{"formula": "BaSnZr2O6", "sg": "Pmm2, #25", "xc": "PW91", "average electron effective mass [mₑ]": 0.74}
{"formula": "ordered Mg0.5Zn0.5Se0.25Te0.75", "sg": "Pm, #6", "xc": "GLLB-SC", "average electron effective mass [mₑ]": 0.14}
{"formula": "ordered Na1.5Li0.5ZnS2", "sg": "Imm2, #44", "xc": "DFT (PBEsol)", "average electron effective mass [mₑ]": 0.23}
{"formula": "Ga2AlP3", "sg": "P6_3mc, #186", "xc": "PBE+D3(BJ)", "average electron effective mass [mₑ]": 0.33}
{"formula": "Ba2HfPbO6", "sg": "P4/mmm, #123", "case": "under uniaxial strain of -1.2% in the [001] direction", "xc": "DFT (PBEsol)", "average electron effective mass [mₑ]": 0.18}
{"formula": "ordered SnS1.5Se0.5", "sg": "Pm, #6", "xc": "r2SCAN+rVV10", "remark": "doubtful", "average electron effective mass [mₑ]": 0.49}
{"formula": "B3Sb2As", "sg": "Imm2, #44", "case": "under biaxial strain of +1.5% in the (001) plane", "xc": "TASK", "average electron effective mass [mₑ]": 0.28}
{"formula": "ordered Sn0.25Si0.75S2", "sg": "C2, #5", "case": "+1.8% [010]/[001] shear strain", "xc": "DFT (PBE)", "average electron effective mass [mₑ]": 0.61}
{"formula": "InNbC2", "sg": "P6_3mc, #186", "xc": "DFT (PBE)", "average electron effective mass [mₑ]": 0.51}
{"formula": "GeSi2", "sg": "P3m1", "case": "+2% uniaxial strain along [0001]", "xc": "r2SCAN meta-GGA", "average electron effective mass [mₑ]": 0.28}
{"formula": "Tl4V2O7", "sg": "P-3m1", "case": "+2% uniaxial strain along [1-100]", "xc": "DFT (PBE)", "remark": "doubtful", "average electron effective mass [mₑ]": 1.33}
{"formula": "KAu3S2", "sg": "C2/m, #12", "case": "under biaxial strain of -2.25% in the (001) plane", "xc": "DFT (PBE)", "average electron effective mass [mₑ]": 0.39}
{"formula": "α-magnesium dihydride", "xc": "r2SCAN meta-GGA", "average electron effective mass [mₑ]": 0.49}
{"formula": "InNO4", "sg": "P3221", "case": "-3% uniaxial strain along [11-20], other dimensions held", "xc": "DFT (PBE)", "average electron effective mass [mₑ]": 0.32}
{"formula": "Hf3Ge3N8", "sg": "P-6", "xc": "DFT-LDA", "average electron effective mass [mₑ]": 0.33}
{"formula": "ordered In0.5Ga0.5N", "sg": "Cm, #8", "case": "under uniaxial strain of +0.8% in the [100] direction", "xc": "DFT (PBE)", "average electron effective mass [mₑ]": 0.05}
{"formula": "Mg2Cd4Se3Te3", "sg": "P3m1, #156", "xc": "optB88-vdW", "average electron effective mass [mₑ]": 0.09}
{"formula": "ordered K0.5Li0.5NbSe2", "sg": "P-3m1, #164", "xc": "DFT (PBE)", "average electron effective mass [mₑ]": 0.78}
{"formula": "InGaAlN3", "sg": "P3m1, #156", "case": "-2.25% biaxial (0001) strain at constant perpendicular cell length", "xc": "DFT-LDA", "average electron effective mass [mₑ]": 0.15}
{"formula": "ordered Ge2.5Si0.5N4", "sg": "I-4, #82", "xc": "DFT (PBEsol)", "average electron effective mass [mₑ]": 0.25}
{"formula": "ordered Mg0.25Hg0.375Zn0.375S", "sg": "P3m1, #156", "xc": "DFT (PBE)", "average electron effective mass [mₑ]": 0.12}
{"formula": "ordered SrHf0.5Ti0.5O3", "sg": "C2/m, #12", "case": "in the Sr2HfSnO6 lattice", "xc": "DFT (PBEsol)", "remark": "doubtful", "average electron effective mass [mₑ]": 0.75}
{"formula": "ordered HfSi0.5Ge0.5O4", "sg": "I-4, #82", "xc": "RPBE", "average electron effective mass [mₑ]": 1.25}
{"formula": "NaReO4", "sg": "I41/a", "xc": "RPBE", "average electron effective mass [mₑ]": 3.19}
{"formula": "BaSrSnTiO6", "sg": "Pmmm, #47", "xc": "DFT (PBEsol)", "average electron effective mass [mₑ]": 0.40}
{"formula": "LiGaO2", "sg": "Pna21", "case": "-0.5% uniaxial strain along [010]", "xc": "DFT (PBEsol)", "average electron effective mass [mₑ]": 0.40}
{"formula": "ordered Ge1.5Si1.5N4", "sg": "R3, #146", "xc": "AM05", "average electron effective mass [mₑ]": 0.40}
{"formula": "SnSi5C6", "sg": "P3m1, #156", "case": "under biaxial strain of +2.25% in the (0001) plane", "xc": "GLLB-SC", "average electron effective mass [mₑ]": 0.43}
{"formula": "ordered PbS0.5Te0.5", "sg": "Pm, #6", "xc": "r2SCAN meta-GGA", "average electron effective mass [mₑ]": 0.75}
{"formula": "arsenopyrite-type RuSbS", "xc": "WC", "average electron effective mass [mₑ]": 0.63}
{"formula": "ordered YIn0.5Ga0.5O3", "sg": "P-6m2, #187", "xc": "DFT (PBE)", "average electron effective mass [mₑ]": 0.37}
{"formula": "Bi2InSbSe6", "case": "sheet", "xc": "DFT (PBE)", "average electron effective mass [mₑ]": 0.19}